Task: estimate the ωB97M-V/SMD//B3LYP-D4 result for the first intermediate in the aqueous cleavage of the Ge-H bond of Ge(SiH3)2(OH)-H (a cluster model of SiGe) by OH⁻ (3 further explicit waters, etchant at 1 mol/L, associative path; at this point: adduct).
Answer: Ge-H Wiberg bond order (bond to the leaving group) 0.93, intrinsic atomic orbital partial charge on the central germanium atom 0.50 e and intrinsic atomic orbital (IAO) charge of the departing hydrogen -0.10 e

Task: estimate the ωB97M-V/SMD//B3LYP-D4 result for the second transition state in the aqueous cleavage of the Ge-H bond of Ge(SiH3)F2-H (a cluster model of SiGe) by F⁻ (3 further explicit waters, etchant at 1 mol/L, associative path; at this point: Ge-O forms, Ge-H breaks and 3 H transfers).
Answer: Ge-H Wiberg bond order (bond to the leaving group) 0.43, intrinsic atomic orbital partial charge on the central germanium atom 1.30 e, intrinsic atomic orbital (IAO) charge of the departing hydrogen -0.27 e and Ge-O Wiberg bond order (forming bond) 0.59

Q: What does ωB97M-V/SMD//B3LYP-D4 give for the intermediate in the aqueous cleavage of the Ge-H bond of Ge(SiH3)F2-H (a cluster model of SiGe) by F⁻ (3 further explicit waters, etchant at 1 mol/L, associative path; at this point: adduct)?
A: The Ge-H Wiberg bond order (bond to the leaving group) is 0.90, the intrinsic atomic orbital partial charge on the central germanium atom is 1.12 e and the intrinsic atomic orbital (IAO) charge of the departing hydrogen is -0.12 e.

Task: estimate the ωB97M-V/SMD//B3LYP-D4 result for the intermediate in the aqueous cleavage of the Ge-H bond of GeH(GeH3)F-H (a cluster model of germanium) by HF (3 further explicit waters, etchant at 1 mol/L, associative path; at this point: adduct).
Answer: Ge-H Wiberg bond order (bond to the leaving group) 0.94, intrinsic atomic orbital partial charge on the central germanium atom 0.76 e and intrinsic atomic orbital (IAO) charge of the departing hydrogen -0.11 e

Task: estimate the ωB97M-V/SMD//B3LYP-D4 result for the second transition state in the aqueous cleavage of the Ge-H bond of Ge(SiH3)2F-H (a cluster model of SiGe) by HF (3 further explicit waters, etchant at 1 mol/L, associative path; at this point: Ge-H breaks and H transfer).
Answer: Ge-H Wiberg bond order (bond to the leaving group) 0.37, intrinsic atomic orbital partial charge on the central germanium atom 0.81 e and intrinsic atomic orbital (IAO) charge of the departing hydrogen -0.28 e

Q: What does ωB97M-V/SMD//B3LYP-D4 give for the second transition state in the aqueous cleavage of the Ge-H bond of Ge(GeH3)(OH)2-H (a cluster model of germanium) by F⁻ (3 further explicit waters, etchant at 1 mol/L, associative path; at this point: Ge-H breaks)?
A: The Ge-H Wiberg bond order (bond to the leaving group) is 0.06, the intrinsic atomic orbital partial charge on the central germanium atom is 1.37 e and the intrinsic atomic orbital (IAO) charge of the departing hydrogen is -0.48 e.

Q: What does ωB97M-V/SMD//B3LYP-D4 give for the second transition state in the aqueous oxidation of the Ge-H bond of GeH(GeH3)F-H (a cluster model of germanium) by HO2⁻ (3 further explicit waters, etchant at 1 mol/L, multistep oxidation; at this point: H-O forms, Ge-H breaks and O-O breaks) (remark: probably too high, as this functional overestimates saddles with a long O-O bond)?
A: The Ge-H Wiberg bond order (bond to the leaving group) is 0.54, the intrinsic atomic orbital partial charge on the central germanium atom is 0.87 e and the intrinsic atomic orbital (IAO) charge of the departing hydrogen is -0.09 e.

Task: estimate the ωB97M-V/SMD//B3LYP-D4 result for the intermediate in the aqueous oxidation of the Ge-H bond of Ge(SiH3)2F-H (a cluster model of SiGe) by peracetic acid (3 further explicit waters, etchant at 1 mol/L, multistep oxidation; at this point: adduct).
Answer: Ge-H Wiberg bond order (bond to the leaving group) 0.94, intrinsic atomic orbital partial charge on the central germanium atom 0.50 e, intrinsic atomic orbital (IAO) charge of the departing hydrogen -0.08 e and Wiberg bond order of the new Ge–O bond 0.20

Task: estimate the ωB97M-V/SMD//B3LYP-D4 result for the intermediate in the aqueous oxidation of the Ge-H bond of GeH(SiH3)F-H (a cluster model of SiGe) by HO2⁻ (3 further explicit waters, etchant at 1 mol/L, multistep oxidation; at this point: adduct).
Answer: Ge-H Wiberg bond order (bond to the leaving group) 0.92, intrinsic atomic orbital partial charge on the central germanium atom 0.67 e, intrinsic atomic orbital (IAO) charge of the departing hydrogen -0.11 e and Wiberg bond order of the new Ge–O bond 0.45

Task: estimate the ωB97M-V/SMD//B3LYP-D4 result for the second transition state in the aqueous oxidation of the Ge-H bond of Ge(SiH3)F2-H (a cluster model of SiGe) by HO2⁻ (3 further explicit waters, etchant at 1 mol/L, multistep oxidation; at this point: H-O forms, Ge-H breaks and O-O breaks) (remark: probably too high, as this functional overestimates saddles with a long O-O bond).
Answer: Ge-H Wiberg bond order (bond to the leaving group) 0.54, intrinsic atomic orbital partial charge on the central germanium atom 1.20 e and intrinsic atomic orbital (IAO) charge of the departing hydrogen -0.04 e